[PBE0] Na8GdGa5Ge6O24(BH4)2 [P-4]: theoretical band gap = 6.16 eV